We ran PBEsol+DMFT on Rh2NiAl (Fm-3m) and found that its calculated E_gap is 0.00 eV.
We ran HSE on SnTe (tin(II) telluride) (Fmmm) and found that its calculated E_gap is 0.00 eV. In experiments on SnTe (Fm-3m), the band gap is 0.18 eV.
When the (001) facet of Zr2Si (dizirconium silicide) (I4/mmm) (7.6 Å film) is calculated with rVV10 (remark: doubtful: it includes the strain energy of another functional's geometry), the surface energy σ is 1.96 J/m^2.
We ran WC on the PtPdNi2(11-20) surface (R-3m) (8.0 Å film) and found that its magnetization M is 0.57 Bohr magnetons per atom.
We ran HSE06+D3 on a 2D form of H3OBr (R3m) (3 layers) and found that its calculated E_gap is 5.19 eV.
When the Sr2Zn6Ga3(10-10) surface (P-62m) (13.3 Å film) is calculated with GGA-PBEsol, the electron work function is 3.27 eV.
When Y3InS (Cmcm) is calculated with r²SCAN, the a is 3.951 Å, the lattice constant b is 12.98 Å, the c-axis lattice parameter is 10.31 Å, the ρ is 5.193 g/cm^3, the ⟨d_NN⟩ is 2.795 Å and the closest atom–atom distance is 2.675 Å.
We ran PBEsol+DMFT on Sb substituting for Ni (site 1 of 2) in CaNi4O8 (R-3m) (25% Sb) and found that its maximum PM-phase persistent d-shell moment is 0.987 μ_B and its highest instantaneous on-site magnetic moment of the d electrons is 1.349 μ_B.
When the TbSeO3Cl(010) surface (Pnma) (7.0 Å film) is calculated with GGA-PBEsol, the magnetization M is 1.00 Bohr magnetons per atom.
When TiMnCoGe (F-43m) is calculated with GGA-PBEsol, the G_VRH is 118.1 GPa, the aggregate Young's modulus Y (VRH) is 300.0 GPa, the elastic stiffness c11 is 372.0 GPa, the elastic stiffness c12 is 140.1 GPa, the elastic stiffness c44 is 119.5 GPa and the Voigt-Reuss-Hill Poisson ratio ν_VRH is 0.270.
When the HoH2O2Cl(010) surface (P21/m) (3.6 Å film) is calculated with PBEsol+SOC, the electron affinity is 5.12 eV.
We ran PBEsol+DMFT on Fe_Co (site 3 of 3) in RuCo6 (R-3m) (16.7% Fe) and found that its maximum PM-phase persistent d-shell moment is 1.539 μ_B and its highest instantaneous on-site magnetic moment of the d electrons is 2.283 μ_B.
We ran r²SCAN on Ti9Ge2Te16 (R3m) (far pair) (remark: doubtful: it includes the strain energy of another functional's geometry) and found that its defect pairing energy (negative when pairing is favourable) is 0.146 eV.
We ran r²SCAN on a neutral Zn vacancy (site 1 of 2) in CdZnS2 (Pmm2) (24-atom cell, from the pure elements) and found that its E_form is 4.57 eV.
When UNiSb2 (P4/nmm) is calculated with vdW-DF2, the calculated E_gap is 0.00 eV.
When Ga_Al[0] (site 5 of 5) in Zn3GaAl12 (P4/mmm) (32-atom cell) is calculated with r²SCAN, the average outward movement of the atoms coordinating the defect site is 0.017 Å and the maximum host-atom displacement Δr_max is 0.050 Å.
When the Nb4CrN5(100) surface (I4/m) (6.9 Å film) is calculated with HSE (remark: doubtful: it includes the strain energy of another functional's geometry), the surface energy σ is 1.45 J/m^2.
When Ge4Se3S (Cm) is calculated with r²SCAN+rVV10, the enthalpy of mixing ΔH_mix from the P3m1 end members GeS and GeSe is 3.913 meV atom⁻¹.
When the BaMg2O3(100) surface (Immm) (3.5 Å film) is calculated with DFT-LDA, the electron affinity is 2.20 eV.
When a film with its surfaces parallel to the (100) planes of Na3H2I (about 9 Å thick (on the ordered crystal's own axes)) is calculated with GGA-PBEsol, the calculated E_gap is 3.63 eV.
We ran SG4 on V_Si[0] (site 5 of 5) in Si5C (P2/m) (48-atom cell, Si-rich) (remark: doubtful: it includes the strain energy of another functional's geometry) and found that its E_form is 1.18 eV.
When Ag2ZnAsSe2S2 (C2) is calculated with HSE (remark: doubtful: it includes the strain energy of another functional's geometry), the enthalpy of mixing ΔH_mix from the I-4 end members Ag2ZnAsS4 and Ag2ZnAsSe4 is 4.657 meV atom⁻¹.
We ran r²SCAN on the MgCu2Zn4(101) surface (I4/mmm) (7.7 Å film) and found that its electron work function is 4.48 eV.
We ran BEEF-vdW on Sr5Se4Te (I4/m) and found that its calculated E_gap is 2.24 eV.